DFT results

Task: estimate the r²SCAN+rVV10 result for Mo$_3$PN$_4$ [No. 162].
Answer: calculated E$_{gap}$ 0.00 eV

Task: estimate the r2SCAN result for MgNb$_2$N$_4$ [No. 227].
Answer: calculated E$_{gap}$ 0.37 eV